| Formula | Space group | Theory | Remark | Result |
|---|---|---|---|---|
| hexagonal KCuTe | P63/mmc, No. 194 | r²SCAN | - | lattice thermal conductivity along a at 300 K by the Boltzmann equation in r2SCAN 3.69 W/(m K); lattice thermal conductivity along b at 300 K by the Boltzmann equation in r2SCAN 3.69 W/(m K); lattice thermal conductivity along c at 300 K by the Boltzmann equation in r2SCAN 1.11 W/(m K); free path beyond which half of the heat is carried at 300 K by the Boltzmann equation in r2SCAN 24.1 nm; mean lattice thermal conductivity with one isotope of each element at 300 K by the Boltzmann equation in r2SCAN 2.87 W/(m K); share of the heat-carrying phonons' scattering that is by four-phonon collisions at 300 K by the Boltzmann equation in r2SCAN 14.0 % |
| cubic Fe2MoAl | Fm-3m, No. 225 | Meep, on r²SCAN | - | contrast of the mask's dense lines 94.7 %; mask's difference in best focus between two pitches 7.9 nm |
| orthorhombic ThRu2Al10 | Cmcm, No. 63 | r²SCAN | - | magnetic moment 0.00 μB per atom |
| chalcopyrite ZnSnP2 | - | HSE06 | - | complexity factor of the holes in HSE06 1.9; hole mass in HSE06, in the lightest direction 0.46 mₑ; hole mass in HSE06, in the heaviest direction 0.50 mₑ; least vertical distance from the holes' band to the next, near its edge, in HSE06 0.01 eV; assured complexity factor of the holes in HSE06 1.9; assured density-of-states mass of the holes in HSE06 0.73 mₑ |
| cubic CuBC4N4 | P-43m, No. 215 | r²SCAN, static, by perturbation theory | - | largest static d for like polarisations 23.61 pm/V; powder-averaged static d 17.284 pm/V |
| tetragonal TaNb4Ge3 | I4/mcm, No. 140 | r²SCAN | - | volume 16.7 Å³ per atom |
| orthorhombic TiWRe | Cmcm, No. 63 | r²SCAN | - | density 15.06 g/cm³; energy above competing phases -18 meV/atom; cohesive energy 7.09 eV/atom; states at Fermi level 0.39 per eV per atom |
| RuZn6 | Fm-3m | r²SCAN | - | volume 14.9 Å³ per atom |
| orthorhombic CaIn2O4 | Pnma, No. 62 | r²SCAN | - | density 6.30 g/cm³; energy above competing phases -23 meV/atom; cohesive energy 4.87 eV/atom |
| triclinic NaCa3MgFeSi4O14 | P1, No. 1 | HSE06, on the structure from r²SCAN+U | - | electronic permittivity 2.73 |
| monoclinic TiNb4Se2S2 | C2/m, No. 12 | r²SCAN | - | magnetic moment 0.00 μB per atom |
| alpha-GeSe(001) | - | r²SCAN+D4 | - | surface energy 0.31 J/m² |
| orthorhombic BiSc3Te2 | Immm, No. 71 | first-order quasi-harmonic phonons in HSE06 (with r²SCAN's k-mesh correction) | - | volume at 300 K with vibrations by HSE06 26.02 Å³ per atom; share of the positive part of the expansion at 300 K that modes with a negative Grüneisen parameter cancel, by HSE06 1 % |
| cubic DyAl | Pm-3m, No. 221 | r²SCAN | 4f moments left out | magnetic moment 0.00 μB per atom |
| tetragonal Zn4BeS5 | I-4m2, No. 119 | ensemble Monte Carlo (on r²SCAN's valleys corrected by HSE06) | - | drift velocity of electrons at 100 kV/cm 1.72 10⁷ cm/s |
| orthorhombic SrNb2O4 | Pbcm, No. 57 | G0W0 with spin-orbit coupling | - | calculated band gap 1.81 eV |